DFT results

When a carbon dangling bond (three silicon neighbors) with added hydrogen near the interface between SiO2 and the polar faces of 4H-SiC (0.9 Å into the 4H-SiC from interface 2, the C face, (000-1), of 4H-SiC against SiO2) is calculated with r2SCAN meta-GGA (remark: one site in one model; this method missed its lab check), the carbon-hydrogen bond length, charge state 0 is 1.095 angstrom, the harmonic C–H stretching wavenumber in charge state 0 is 3048 1/cm, the anharmonic ν̃(C–H) stretch, charge state 0 is 2930 1/cm, the harmonic C–D stretching frequency, charge state 0 is 2238 1/cm and the anharmonic fundamental C–²H stretch wavenumber, charge state 0 is 2174 1/cm.